Calculations on Sc3H2S2 (space group R-3m) (spin-orbit: if heavy) with r²SCAN yield a phonon-limited resistivity at 300 K along the best direction in r2SCAN, with any correction for spin-orbit coupling of 26.10 μΩ cm, a ratio of the highest to the lowest resistivity by direction in r2SCAN, with any correction for spin-orbit coupling of 1.89, a phonon-limited resistivity at 77 K by Ziman's formula in r2SCAN, with any correction for spin-orbit coupling of 2.89 μΩ cm, a rise of the phonon-limited resistivity with temperature at 300 K of 0.406 % per K, a Drude lifetime of the electrons at 300 K in r2SCAN, with any correction for spin-orbit coupling of 14.2 fs and a plasma energy in r2SCAN, with any correction for spin-orbit coupling of 3.34 eV.
Calculations on ilmenite-type ZnTiO3 (space group R-3) with r²SCANh yield an electronic permittivity of 4.95, a lowest optical vibration at Γ of 140 cm⁻¹ and a highest vibration at Γ, with the longitudinal shift of 786 cm⁻¹.
With r²SCAN+rVV10, we obtain for orthorhombic HgCaK2SbAs (space group No. 26) a formation energy of -0.71 eV per atom.
With r²SCAN, we obtain for tetragonal Al2ZnSiN4 (space group No. 111) an electronic permittivity by r2SCAN of 4.58.
With r²SCAN, we obtain for orthorhombic Bi4AlGaCs4 (space group No. 62) (temperature: 300) a lattice thermal conductivity along c at 300 K by the Boltzmann equation in r2SCAN of 0.19 W/(m K).
With r²SCAN+U+rVV10, we obtain for rhombohedral NiMg3O4 (space group No. 166) a bulk modulus of 181 GPa.
With r²SCANh, we obtain for rock-salt SrTe (space group Fm-3m) a formation energy of -2.09 eV per atom.
Calculations on rhombohedral Zn2CuBa (space group No. 166) with PBEsol yield a formation energy of -0.14 eV per atom.
Calculations on cubic Ti4CO3 (space group No. 221) with r²SCAN yield a volume of 9.8 Å³ per atom.
Calculations on rhombohedral ZnAs2Cl2 (space group No. 166) (temperature: 900, bands: hse06, carriers: electrons, doping: 19) with r²SCAN's bands fitted to HSE06's (with spin-orbit coupling) yield a band gap of the bands used, in HSE06 with spin-orbit coupling of 2.15 eV.
Calculations on monoclinic Pr2K4Se3S4 (space group No. 3) with r²SCAN+rVV10 yield a formation energy of -1.66 eV per atom.
Calculations on cubic IrRhHfLu (space group No. 216) with LDA yield a net magnetic moment of 0.00 μB per atom.